First-principles data

Crystal & Space group & Case & Theory & Remark & Result \\
\hline
trigonal Co₂Rh₇ & P3̄1m, no. 162 & neutral vacancy on the Rh sublattice (V_Rh) (next to 2 Co and 10 Rh), supercell of 27 atoms & HSEsol & not the ground state & highest spin moment of any atom 2.451 μ_B \\
HfPtSi & Pnma & Al substituting for Pt, 1 in 8 & PET-OMat-S (machine-learned potential) & - & ΔE_sub 1.7 eV \\
hexagonal GaHf₆Sb₂ & P6̄2m, no. 189 & - & PET-MAD-S 1.6 (machine-learned potential) & - & GH 52.83 GPa; Hill-averaged Young's modulus 137.4 GPa; C11 191.5 GPa; C12 86.16 GPa; C13 86.03 GPa; C33 145.4 GPa \\
rhombohedral Al₃Ca₂Rh & R3̄m, no. 166 & neutral Rh antisite on the Al site (Rh_Al), supercell of 24 atoms & DFT-r2SCAN & - & avg. 1NN radial relaxation around the defect (+ outward, − inward) -0.010 Å; largest displacement magnitude among host-lattice atoms 0.169 Å \\